When monoclinic Cs2GaTaSe5 in C2 is calculated with r²SCAN+rVV10, the average volume per atom is 31.6 Å³ per atom. We ran DFT-r2SCAN on tetragonal Fe3Ga2 in I4/mmm and found that its D_calc is 8.05 g/cm^3, its ΔE vs. competing phases is 67 meV atom⁻¹, its atomisation energy per atom is 3.99 eV per atom and its total density of states (TDOS) at E_F is 0.47 per eV per atom. We ran r²SCAN+U on triclinic LaMn2AuTe2O12 in P-1 and found that its calculated smallest direct gap is 1.10 eV. When the double perovskite strontium yttrium tantalate(010) surface is calculated with DFT-r2SCAN, the surface energy σ is 1.28 J/m². We ran DFT-r2SCAN on the rhombohedral Ge3Te2O12(11-20) surface in R-3 and found that its surface energy σ is 1.15 J/m². We ran G₀W₀@r²SCAN on TbPO4 in P21/c (remark: 4f levels left out) and found that its calculated G₀W₀ quasiparticle band gap is 9.28 eV. When the rhombohedral Sc3WRu4(11-20) surface in R-3m is calculated with DFT-r2SCAN, the workfunction is 4.15 eV. When tetragonal Cs2AuH2 in I4/mmm is calculated with r²SCAN+rVV10, the elastic shear modulus is 4 GPa and the elastic modulus (E) is 10 GPa. When orthorhombic Be2GaGe2N5 in C222_1 is calculated with DFT-r2SCAN, the K_0 is 205 GPa. When monoclinic Ti9O17 in C2/m is calculated with DFT-r2SCAN (remark: the magnetic order is undecided), the net magnetization is 0.01 Bohr magnetons per atom. When monoclinic Zn3WO6 in C2/c is calculated with r²SCAN+rVV10, the K_0 is 145 GPa. When tetragonal BaPbTi2O6 in I4mm is calculated with DFT-r2SCAN, the enthalpy of formation is -2.98 eV per atom. When trigonal RePt in P-3m1 is calculated with DFT-r2SCAN, the enthalpy of formation is -0.13 eV per atom. When monoclinic AgCu2O4 in C2/m is calculated with DFT-r2SCAN, the ΔE vs. competing phases is 67 meV atom⁻¹ and the total density of states (TDOS) at E_F is 0.33 per eV per atom. We ran DFT-r2SCAN on Cs2Nb3Se6 in P63/mcm and found that its enthalpy of formation is -1.19 eV per atom. We ran DFT-r2SCAN on Pt2PbTe in R3m and found that its net magnetization is 0.00 Bohr magnetons per atom. We ran DFT-r2SCAN on the monoclinic dimagnesium tricarbide(010) surface in C2/m and found that its surface energy σ is 0.77 J/m². When LaPaO4 in I41/amd is calculated with DFT-r2SCAN, the elastic shear modulus is 56 GPa and the elastic modulus (E) is 153 GPa. We ran DFT-r2SCAN on tetragonal Mn2FePt5 in P4/mmm and found that its average volume per atom is 14.7 Å³ per atom. We ran DFT-r2SCAN on orthorhombic BaLaPtSi3 in Cmme and found that its D_calc is 6.48 g/cm^3, its ΔE vs. competing phases is -5 meV atom⁻¹, its atomisation energy per atom is 5.21 eV per atom and its total density of states (TDOS) at E_F is 0.24 per eV per atom. We ran DFT-r2SCAN on trigonal Ni4SiTe7 in P3m1 and found that its D_calc is 6.88 g/cm^3, its ΔE vs. competing phases is 84 meV atom⁻¹, its atomisation energy per atom is 3.42 eV per atom and its total density of states (TDOS) at E_F is 0.52 per eV per atom. We ran DFT-r2SCAN on MgHf2N3 in P-3m1 and found that its D_calc is 10.35 g/cm^3, its ΔE vs. competing phases is 38 meV atom⁻¹, its atomisation energy per atom is 6.54 eV per atom and its total density of states (TDOS) at E_F is 0.16 per eV per atom. We ran DFT-r2SCAN on cubic Zr3TiC4 in Pm-3m and found that its K_0 is 233 GPa. We ran DFT-r2SCAN on orthorhombic Sr2La5Th5O18I3 in Cmcm and found that its elastic shear modulus is 27 GPa and its elastic modulus (E) is 69 GPa.